{"formula": "LuNiGa5", "sg": "P4/mmm", "case": "interstitial H", "xc": "DFT-r2SCAN", "binding energy for single-H insertion [eV]": -0.70, "volume occupied by a single inserted H atom [Å³]": 3.6, "change in total magnetic moment of the cell on adding one H atom [Bohr magnetons]": 0.00}
{"formula": "Hf3IrGa5", "sg": "P-62m", "case": "interstitial H", "xc": "DFT-r2SCAN", "binding energy for single-H insertion [eV]": -0.73, "volume occupied by a single inserted H atom [Å³]": 3.4, "change in total magnetic moment of the cell on adding one H atom [Bohr magnetons]": 0.00}
{"formula": "AlBe4Ni", "sg": "F-43m", "case": "H in an interstitial position (H(i))", "xc": "DFT-r2SCAN", "binding energy for single-H insertion [eV]": -1.44, "volume occupied by a single inserted H atom [Å³]": 4.3, "change in total magnetic moment of the cell on adding one H atom [Bohr magnetons]": 0.00}
{"formula": "Ru2YSiC", "sg": "Cmcm", "case": "H in an interstitial position (H(i))", "xc": "DFT-r2SCAN", "binding energy for single-H insertion [eV]": -0.28, "volume occupied by a single inserted H atom [Å³]": 2.2, "change in total magnetic moment of the cell on adding one H atom [Bohr magnetons]": 0.00}